DFT results

Q: What does r2SCAN give for ζ-Mn2N (space group Pbcn) (at 300 K) (remark: These force constants put the top of the spectrum at 523 cm⁻¹, where frozen waves give 577, so the fit is doubtful)?
A: The 3rd-order/2nd-order force ratio in percent for thermal displacements with classical statistics is 22, the four-phonon scattering as a percentage of all scattering of heat-carrying phonons is 13 and the percentage contribution of tunneling to thermal conductivity is 1.

Q: What does r2SCAN+rVV10 give for Zn₂Cd₂Te₃Se (space group C2, no. 5) (remark: without LO-TO splitting)?
A: The top zone-centre optical mode is 203 cm-1.